Calculated properties

Crystal	Symmetry	Case	Functional	Surface energy [J/m2]
Mn4Ta2O9	P-3c1	(10-10) surface	r²SCAN+U	1.01
CuPt-ordered InGaP2	R3m	(11-20) surface	r²SCAN+rVV10	0.85